First-principles data

| formula | symmetry | case | lab value | theory | remark | result |
|---|---|---|---|---|---|---|
| HfN | P63/mmc | - | HfN (NaCl type, Fm-3m): formation enthalpy = -369.4 kJ/mol | r²SCAN+SOC | doubtful: it includes the strain energy of another functional's geometry | formation energy from the elements -1.95 eV per atom |
| Y2Se3 | C2/c | - | - | AM05 | doubtful: it includes the strain energy of another functional's geometry | formation energy from the elements -1.86 eV per atom |
| PbSnSSe | R3m | P = 2 GPa | - | DFT-r2SCAN | without LO-TO splitting | highest phonon wavenumber at q = 0 (without LO–TO splitting) 236 cm^-1 |
| WP2 | C2/m | +5.4% shear deformation between [100] and [010] | - | DFT-r2SCAN | - | total EPC strength λ 0.375; electron MFP at 300 K 5.484 nm |
| LiCuSe | F-43m | on the lattice of LiCuS | - | DFT (LDA) | - | computed Eg 0.73 eV |
| MnMoS4 | P2/m | - | - | rev-vdW-DF2+SOC | - | magnetic moment 0.47 μB per atom |
| Ba2Au4ZnGaIn2 | C222 | (001) plane strained biaxially by +2% | - | DFT-HSE06 | doubtful | D(E) averaged from about 0.2 eV below to about 0.2 eV above EF 0.458 states/eV per atom |
| LiBrF2 | P63/mmc | - | - | PET-MAD-S 1.6 (machine-learned potential) | without LO-TO splitting | highest phonon wavenumber at q = 0 (without LO–TO splitting) 514 cm^-1 |
| VW3N4 | Amm2 | - | - | DFT-HSE06 | - | computed Eg 0.00 eV |
| NbMoTe4 | P-6m2 | - | - | r²SCAN+rVV10 | - | formation energy from the elements -0.41 eV per atom |
| Nb2MoS5Se | Cm | - | - | rVV10 | - | formation energy from the elements -1.05 eV per atom |
| La5YSc2O12 | P1 | - | - | DFT-r2SCAN | - | volume per atom 16.1 Å³ per atom |
| Sr2BiSbO6 | R-3 | - | - | SCAN+rVV10 | - | volume per atom 14.7 Å³ per atom |
| MoTaC2 | P3m1 | - | - | DFT (LDA) | - | formation energy from the elements 0.01 eV per atom |
| Nb4B2SnAs | P-6m2 | - | - | DFT-r2SCAN | - | electron-phonon resistivity at 300 K 27.6 micro-ohm cm |
| HP1-SiS2 | - | P = 2 GPa | - | HSE06+BSE | - | BSE refractive index at 589 nm 2.377 |